Calculated properties

VP [P-6m2] by DFT (PBEsol) -> room-temperature resistivity 23.5 μΩ·cm
NaPbTlBr₆ [P312, #149] by DD-r2SCANH -> calculated band-gap energy 2.63 eV